- Mg in place of Ga paired with Hf in place of Ga at the 180° domain wall on (21-30) in wurtzite GaN, an IDB* with a kink every 2½ cells, whose step moves those kinks, charge 0, defect at (0.333, 0.667, 0) and (-0.667, -0.333, 0) of the non-polar parent's cell, one defect per 87 Å² of wall: r2SCAN on r2SCAN+rVV10 geometries (remark: not checked against measurements) highest overall climb for the wall to pass the defect (easier direction) 1.263 eV, highest overall climb for the wall to pass the defect (harder direction) 1.343 eV, barrier for the same area of wall without the defect 1.135 eV